Q: What does r²SCAN-D4//ωB97X-D3(BJ) give for the gas-phase dissociative ionization e⁻ + TeMe(SMe) → Te(SMe) + CH3⁺ + 2 e⁻ (remark: not checked against measurements)?
A: The 0 K thermochemical limit for the reaction is 12.04 eV.

Q: What does r²SCAN-D4//ωB97X-D3(BJ) give for the gas-phase dissociative electron attachment e⁻ + MeNO2 → NO2⁻ + CH3 (parent molecule: nitromethane) (remark: not checked against measurements)?
A: The 0 K thermochemical limit for the reaction is 0.31 eV.